Computed values

r2SCAN meta-GGA run on Cd2 Hg2 S1 Se3 in C2 (remark: doubtful: the gap is so narrow that the bands may be inverted) finished: mh* (harmonic average over directions) = 0.089 m₀